DFT results

Within PBEsol, MgGdPtGe2 (I-4m2, No. 119) is found to have a ΔE_f of -0.81 eV/atom.

PbSn3Te4 (Cmmm, No. 65) was studied in PBEsol, where its ΔE_f equals -0.31 eV/atom.

Within PET-MAD-S 1.6 (machine-learned potential), Mo2WB2 (P4/mbm, No. 127) is found to have a ΔE_f of -0.38 eV/atom.

CdZr2N (R3m, No. 160) was studied in PBEsol, where its ΔE_f equals -1.06 eV/atom.

Cu2CdGeS3Se (Cm, No. 8) was studied in LDA, where its ΔE_f equals -0.48 eV/atom.

SrB2O4 (Cccm) was studied in HSE06, where its ΔE_f equals -2.74 eV/atom.

GaAlPBi (P3m1, No. 156) was studied in PET-OMat-S (machine-learned potential), where its ΔE_f equals -0.13 eV/atom.

TaPdAl (I4mm, No. 107) was studied in WC, where its ΔE_f equals -0.54 eV/atom.

Within optB88-vdW, HfTi2SiC4 (P3m1) (remark: doubtful: it includes the strain energy of another functional's geometry) is found to have a ΔE_f of -0.32 eV/atom.

TaZrVN3 (P3, No. 143) was studied in r²SCAN, where its ΔE_f equals -1.31 eV/atom.

In3Ga3As4Sb2 (P3m1, No. 156) was studied in LDA (remark: doubtful: it includes the strain energy of another functional's geometry), where its ΔE_f equals -0.16 eV/atom.

Within r²SCAN+rVV10, Cu2CoSiSe2Te2 (C2, No. 5) (remark: not the ground state) is found to have a ΔE_f of -0.20 eV/atom.

Within SCAN, MgLaNO (Pmc2_1, No. 26) (remark: doubtful: it includes the strain energy of another functional's geometry) is found to have a ΔE_f of -2.20 eV/atom.

Within LDA, NiPtAs2 (P-3m1, No. 164) is found to have a ΔE_f of -0.32 eV/atom.

YAu2Zn3 (P6/mmm, No. 191) was studied in PBEsol, where its ΔE_f equals -0.52 eV/atom.

Within r²SCAN+D3(BJ), ZnPSe3 (R-3, No. 148) is found to have a ΔE_f of -0.38 eV/atom.

ScIrGa (P-6m2, No. 187) was studied in LAK, where its ΔE_f equals -0.90 eV/atom.

Within r²SCAN, VTaNb (P3m1, No. 156) is found to have a ΔE_f of 0.07 eV/atom.

Nb2As (I4/mmm, No. 139) was studied in rev-vdW-DF2 (remark: doubtful: it includes the strain energy of another functional's geometry), where its ΔE_f equals -0.40 eV/atom.

Within optB86b-vdW, Y4HfZrP6 (Cmmm, No. 65) (remark: doubtful: it includes the strain energy of another functional's geometry) is found to have a ΔE_f of -1.58 eV/atom.

Within LDA, NiCo3Si4 (R3, No. 146) (remark: doubtful: it includes the strain energy of another functional's geometry) is found to have a ΔE_f of -0.72 eV/atom.

Mg2PbSnS4 (P2/m, No. 10) was studied in r²SCAN, where its ΔE_f equals -1.05 eV/atom.

MgLiCuSnSe4 (I-4, No. 82) was studied in rSCAN (remark: doubtful: it includes the strain energy of another functional's geometry), where its ΔE_f equals -0.85 eV/atom.

Within MS0, Ta2WNi (P4/mmm, No. 123) is found to have a ΔE_f of -0.08 eV/atom.

Nb3IrNi2 (P4/mmm, No. 123) was studied in PET-OMat-S (machine-learned potential), where its ΔE_f equals -0.24 eV/atom.

BaCu2AlS4 (I-42m, No. 121) was studied in PBEsol, where its ΔE_f equals -0.98 eV/atom.

Within LDA, InGaSe2 (Cm) (remark: doubtful: it includes the strain energy of another functional's geometry) is found to have a ΔE_f of -0.41 eV/atom.

LiIrBi2O6 (R3, No. 146) was studied in MACE-MPA-0 (machine-learned potential), where its ΔE_f equals -1.33 eV/atom.

Within rVV10, CaMgSbI (R-3m, No. 166) is found to have a ΔE_f of -1.18 eV/atom.

Within r²SCAN+D3(BJ), Ga2Al5P4Bi3 (R3m) (remark: doubtful: it includes the strain energy of another functional's geometry) is found to have a ΔE_f of -0.24 eV/atom.

Within PBEsol, BaNi2Si (Pmmn, No. 59) is found to have a ΔE_f of -0.49 eV/atom.

Within WC, CsKPdCl4 (Pmmm, No. 47) (remark: doubtful: it includes the strain energy of another functional's geometry) is found to have a ΔE_f of -1.43 eV/atom.